Calculated properties

CCSD(T)//ωB97X-D3(BJ) predicts that the gas-phase dissociative ionization e⁻ + MoO2(OiPr) → MoO(OiPr)⁺ + O + 2 e⁻ (remark: not checked against measurements; some of this molecule's thresholds have a large triples correction) has a 0 K thermochemical limit for the reaction of 13.99 eV.
HSE06-D3(BJ)//r²SCAN+rVV10 predicts that the etch step Br2(g) → Br (on 1 N and 1 Si) + Br (on 1 Si) (Br2 breaking its Br-Br bond) on bare β-Si3N4(0001) (1.50 nm² cell) (remark: not checked against measurements; a lower path may exist; the surface is metastable, as it has a lower form) has a ΔE‡ relative to the adsorbed reactants of 0.54 eV, an E(TS) − E(separated reactants) of -0.92 eV and an E_a,rev of 0.89 eV.
r2SCAN meta-GGA gives an O atom (bonded to 1 In and 2 Zn; 3.07 Å from the defect) at an O vacancy (charge +2; the missing O was bonded to 2 In and 2 Zn; nearest metals Zn at 2.3 Å, In at 2.3 Å, In at 2.3 Å, Zn at 2.8 Å and Zn at 3.2 Å) in amorphous In-Ga-Zn oxide (In:Ga:Zn = 1:1:2) (remark: such values missed their lab check; a learned potential made the glass) a ¹⁷O NMR quadrupolar coupling parameter C_Q of 5.50 MHz and an asymmetry parameter of the nuclear quadrupole interaction of 0.53.
TASK on r²SCAN geometries gives InGaZnO4 (R3m) with S on 2.78% of the O sites (1.4×10²¹ cm⁻³) (crystal with Ga and Zn in separate layers, periodic array of neutral dopants, site beside 1 Ga and 3 Zn, at the undoped r2SCAN lattice, site symmetry m, no spin-orbit coupling) (remark: not checked against measurements; another form is close in energy, and other methods may prefer it) a S p level center in the VB relative to the VBM of -0.38 eV, a bottom of the S p level in the valence band (above the valence band edge) of -0.50 eV, an upper edge of the S p states within the valence band, referred to the VBM of -0.21 eV, a fractional occupation of the S p level in the VB of 100 % and a share on S of the S p level in the valence band of 26 %.
r²SCAN ΔSCF on r²SCAN+rVV10 geometries predicts that a Cl atom (bonded to Si) of intact adsorbed SiCl2 on hydroxylated monoclinic HfO2(-111) surface (2.3 terminal OH/nm², 2.3 bridging OH/nm²) (0.76 nm⁻² coverage) (remark: its lab check passed, but had no case like this; at best metastable, as a reacted form is lower) has a Cl 2p3/2 core ionization energy (relative to the vacuum level of the surface with no adsorbate, calibrated using one experimental peak) of 203.76 eV.
r2SCAN meta-GGA predicts that an O atom (bonded to 2 In and 1 Ga; 2.73 Å from the defect) at two interstitial H from a split H2 (charge 0; as one H on metal and a hydroxyl; the metals nearest to either H are In at 1.9 Å, In at 2.4 Å, Ga at 2.4 Å, In at 2.5 Å and In at 2.9 Å) in amorphous In-Ga mixed oxide with a molar In-to-Ga ratio of 3:1 (remark: such values missed their lab check; a learned potential made the glass) has a ¹⁷O NMR quadrupolar coupling parameter C_Q of 4.71 MHz and an asymmetry parameter of the nuclear quadrupole interaction of 0.61.
ωB97X-D3(BJ) predicts that gaseous Mo(CH3)Cp(CO)3 has an electric dipole magnitude of 3.49 D.
r²SCAN+rVV10 gives the reaction O-H* + Sn(OMe)4 → O-Sn(OMe)3* + MeOH (first ligand exchange) on hydroxyl-terminated β-Ga2O3(010), 5.8 terminal OH and 5.8 bridging OH per nm² (slab model with a 1.37 nm² lateral cell) a R(H-O) in the transition-state geometry, new bond of 1.18 Å, a R(Sn-O) in the transition-state geometry, new bond of 2.13 Å, a TS bond length of the O–H bond that is cleaved of 1.25 Å, a TS bond length of the Sn–O bond that is cleaved of 2.17 Å and a lower bound on the magnitude of the imaginary frequency at the transition state of 301 cm-1.
HSE06 hybrid DFT gives a Fe–Be defect pair (Fe_{Ga}–Be_{Ga}) in GaN (charge -1, spin 5/2, about C1 symmetry, nucleus: N with 3 Ga at 1.94 to 1.95 Å and 1 Fe at 1.98 Å, 1.98 Å from the atom with the most spin) a nitrogen-14 hyperfine interaction tensor eigenvalue closest to zero of 4.10 MHz, a ¹⁴N principal hyperfine coupling constant (middle by magnitude) of 4.17 MHz, a largest-magnitude principal value of the ¹⁴N hyperfine tensor of 7.02 MHz and a core-polarization contribution to the ¹⁴N isotropic hyperfine coupling constant of -1.44 MHz.
rev-vdW-DF2 with HSE06 band edges predicts that Cr in an interstitial position (Cr_{i}) in 2H-MoTe2 (chemical potentials referenced to the elemental phases) (remark: a lower state may be missing; not checked against measurements) has a formation energy for E_F in the middle of the band gap of 1.33 eV and a lowest-formation-energy charge state at midgap of 1 e.
r²SCAN+rVV10//rev-vdW-DF2 predicts that the reaction CH3CH* → CH3C* + H* on Al-terminated Ni2Al3(10-11) (remark: not checked against measurements) has a reaction energy E_rxn, non-interacting separate adsorbates of -0.56 eV.
HSE06 hybrid DFT predicts that a vacancy–S defect pair (V_{O}–S_{O}) in α-quartz O2Si (space group P3221) (charge +1, spin 1/2, about C1 symmetry, nucleus: O with 2 Si at 1.61 Å, 4.64 Å from the atom with the most spin) (remark: this charge is never the stable one) has a ¹⁷O HFC principal value A_ii (lowest in magnitude) of -11.9 MHz, an intermediate-magnitude principal value of the ¹⁷O hyperfine tensor of -12.0 MHz, a ¹⁷O principal hyperfine coupling constant (largest in magnitude) of -15.8 MHz and an A_iso^core(¹⁷O) of 0.75 MHz.
rev-vdW-DF2 predicts that an ordered monolayer of the carboxylic acid C3H6O2 (R-COOH → RCOO* + ½ H2, R = ethyl) on bare Ag(111) (3.97 molecules per nm², 2 per cell) (remark: this kind of calculation missed its lab check) has a monolayer thickness (top atom of the uncoated surface to top atom of the molecules, excluding H) of 4.4 Å.
RPBE gives an isolated Co adatom on Co(0001) with in-surface Pt at a concentration of 1/4 ML (remark: the added element's arrangement is assumed) an adatom–Co bond length (shortest) at the most stable site of 2.29 Å, a vertical adatom height in the most favourable adsorption site, referenced to the clean surface's outermost atom of 1.51 Å, a Bader charge in the ground-state adsorption site of 0.17 e and an adatom local spin magnetic moment, magnitude, by Hirshfeld analysis at the energetically most favourable site of 2.17 μB.
r2SCAN meta-GGA gives P substitution for Mo at the (103)[010] symmetric tilt GB in C11b-type MoSi2 (1 solute atom per 0.99 nm²) (remark: not checked against measurements) a ΔE_seg,surf vs substitutional site in bulk MoSi2, most stable site on either fracture surface, negative if bound of -4.85 eV.
r²SCAN+rVV10 predicts that the removal of one surface atom as CuCl(g) on initially bare Cu2O(111), after replacing 0.8 O per nm² by 2 Cl each (periodic surface cell, 1.24 nm² in area) (remark: not checked against measurements; a rebuilt layer, which a real surface needn't reach; an upper bound; its electronic state is in doubt) has a ΔE_removal at the most favorable site found, with any ligands drawn from the surface of 3.68 eV.
r2SCAN meta-GGA predicts that Zr diffusion along the coincidence interface of Mo(001) with TiN(001) (near-coincidence 8:9 cell, rotated through 45°, TiN layer under -0.7% and -0.7% in-plane strain) (remark: this method missed its lab check; an idealized interface) has a segregation energy relative to the most stable site in bulk Mo (negative = favourable) of -1.54 eV.
HSE06 + one-dimensional multiphonon theory predicts that Co at the B position (Co_{B}) in zincblende BN (overall spin moment 1 μB when the defect charge is +1, 2 μB when it is 0) (remark: the carrier changes its orbital on the way; from an extrapolated curve; such values missed their lab check badly, and real capture can be far faster) has a σ_p (direct multiphonon, 300 K, q = 0) of 1.6e-16 cm², a σ_p (direct multiphonon, 150 K, q = 0) of 2e-16 cm², a σ_p (direct multiphonon, 450 K, q = 0) of 1.7e-16 cm², a C_p (300 K, direct multiphonon capture, defect charge q = 0 before capture) of 1.9e-09 cm³/s and an activation energy of the hole capture cross section near 300 K for charge state 0 of 0.00 eV.
r²SCAN+rVV10//rev-vdW-DF2 gives the reaction NiCp2(g) + 43/4 O2(g) → Ni(s) + 10 CO2(g) + 7/2 H2(g) + 3/2 H2O(g) (remark: this method missed its lab check, putting depositions too far uphill) an electronic energy change of the reaction, ΔE of -44.22 eV, a Gibbs reaction energy at 200 °C, all gases at 1 bar each of -46.00 eV, a Gibbs reaction energy at 300 °C, all gases at 1 bar each of -46.32 eV and a Gibbs reaction energy at 400 °C, all gases at 1 bar each of -46.65 eV.
harmonic transition-state theory on rev-vdW-DF2 gives Al(CH3)3Cl(ads) → Al(CH3)3(ads) + Cl(ads) on Al/Cu-terminated η2-CuAl(001) in the b < c < a axis setting (remark: this method missed its lab check on barriers; the saddle has no imaginary mode on a rigid slab; an earlier saddle may be higher) a lg(k_fwd/s⁻¹) at 200 °C of 10.5, a lg(k_fwd/s⁻¹) at 300 °C of 10.6, a lg(k_fwd/s⁻¹) at 400 °C of 10.7 and a log10 of the site-normalized backward rate constant in s⁻¹ at unit coverages, 300 °C of 8.5.
RPBE gives O GB diffusion in bcc Ta (along the Σ3(111)[1-10] STGB) (remark: the same calculation in r2SCAN missed its lab check) an activation energy for migration of interstitial O along [1-10] of 1.69 eV and an activation energy for migration of interstitial O along [11-2] of 1.69 eV.
r²SCAN+rVV10 predicts that the reaction Si-CH3 + H2S → Si-SH + CH4 of one molecule with one Si-CH3 bond in carbon-doped oxide (SiCOH) with one CH3 for every three Si (amorphous Si30C10O55H30 model) (attack on Si bonded to 3 O and 1 C, cleaving one typical 1.84 Å bond to C that carries 3 H and 1 Si, at 110°, 111° and 111° to that bond) (remark: the glass is a bond-switching model; the saddle has a second imaginary mode) has a ΔE_ZPE at the TS (vs. free gas + empty glass) of 0.00 eV.
RPBE//r²SCAN+rVV10 predicts that the etch step *OH + *OH → *O + H2O(g) (H2O forming from OH and a neighbouring OH; once the site has reacted with 2 HBr) on pristine bixbyite In2O3(111) (simulation box with 1.78 nm² in-plane area) (remark: not checked against measurements; the initial surface may have a lower form) has a reaction energy for infinitely separated products of 1.89 eV.
PBEsol on HSE06 geometries predicts that Ir at the Ti position (Ir_{Ti}) in rutile (O2Ti) (charge +1, spin 1, about D2h symmetry, nucleus: O with 3 Ti at 1.94 to 1.98 Å, 4.57 Å from the atom with the most spin, mean of 8 alike) has an isotropic ¹⁷O hyperfine constant A_iso of -0.19 MHz, an A_dip(¹⁷O) (A∥ = A_iso + 2A_dip) of -0.58 MHz and a local spin population from Voronoi analysis of 0.006 electrons.
TASK on r²SCAN geometries predicts that InAlP2 (P-4m2) doped with carbon to 3.4×10²⁰ cm⁻³ (3.12% of the indium sites) (ordered alloy, periodic neutral dopants, undoped r2SCAN lattice, site symmetry m, no SOC) (remark: not checked against measurements; another form is close in energy, and other methods may prefer it) has an energy shift of the top of the valence band on doping, with the cores of the host atoms lined up of 0.040 eV, a remaining spectral weight at the top of the valence band of 73 %, a percentage contribution of carbon to the valence band maximum (VBM) of 0.3 %, an energy of the minority-spin valence band edge relative to the majority-spin edge of 0.023 eV, an E_C(doped) − E_C(undoped) with the host cores aligned of 0.052 eV and a CBM spectral weight of 76 %.
rev-vdW-DF2 predicts that SiH2Cl2 adsorbed on Si-terminated tetragonal WSi2(112) precovered with 6.4 Br per nm² (1.24 nm² cell) (remark: the surface itself rearranges; an adsorbed state may be short-lived; the layer has a lower arrangement that the search missed) has a maximum Cl–Si bond distance in the adsorbate of 2.07 Å and a Si-H bond length of the adsorbed species of 1.48 Å.
harmonic transition-state theory on rev-vdW-DF2 predicts that (CH3)3CNH2* → (CH3)3CNH* + H* on Mo(110) already carrying 5.3 × 10¹⁴ Br adatoms/cm² (slab area 1.12 × 10⁻¹⁴ cm² per cell) (remark: this method missed its lab check on clean surfaces' barriers; the layer rearranges into a higher form than its reference, and a lower one may exist; any barrier to entering the layer is left out; may be too fast, as any rise to the separated fragments isn't counted) has a log10 of the probability of reaction per impinging gas molecule at 300 °C, provided the layer does not block it of -4.3.
PBEsol on HSE06 geometries gives a B–B defect pair (B_{Si}–B_{Si}) in 3C-CSi (3C polytype, charge -1, spin 1/2, about Cs symmetry, nucleus: Si with 4 C at 1.87 to 1.90 Å, 1.87 Å from the atom with the most spin, mean of 2 alike) a local spin population from Voronoi analysis of 0.013 electrons.
HSE06 hybrid DFT gives an N dangling bond (two Si back-bonds) carrying added H in the interface region of Si3N4 on polar Al0.25Ga0.75N (4.6 Å into amorphous Si3N4 from interface 2 (N face, (000-1), of Al0.25Ga0.75N)) (remark: one site in one model; a lower structure may be missing; not checked against measurements) an E_B for H relative to H_i 5.7 Å into a-Si3N4 (E_F at Al0.25Ga0.75N midgap, E_B > 0 bound) of 1.75 eV.
HSE06 hybrid DFT gives a Si–Si defect pair (Si_{La}–Si_{La}) in A-La2O3 (lowest-energy configuration for each charge state) (remark: not checked against measurements) a lowest principal elastic dipole moment at charge 0 (positive sign: defect expands the lattice) of -14.9 eV, an intermediate principal elastic dipole component, charge 0 (sign convention: positive = expansive) of -11.2 eV and a largest principal value of the elastic dipole tensor in charge state 0 (positive for lattice expansion) of 2.4 eV.
HSE06 hybrid DFT gives B on Si's site near the interface of pseudomorphic Si0.75Ge0.25 on Si(001) (at a depth of 0.7 Å in the Si from interface 1) (remark: one site in one model; shallow levels aren't counted) a thermodynamically stable charge state for all Fermi levels in the Si0.75Ge0.25 gap of -1 e.
PBE0-D3(BJ)//ωB97X-D3(BJ) gives the homogeneous gas-phase protolytic reaction between GeCl(NH2)3 and NH3 producing Ge(NH2)4 and HCl (remark: the same calculation in ωB97M-V missed its lab check on activation energies) a ΔH_TS (298 K, singlet, step 1 of 2, vs. separated reactants) of 16.8 kJ/mol.